With DFT (r2SCAN), we obtain for the Ru-Pt-Ni compound Ru3PtNi2 in P3m1 a bulk modulus K of 265 GPa.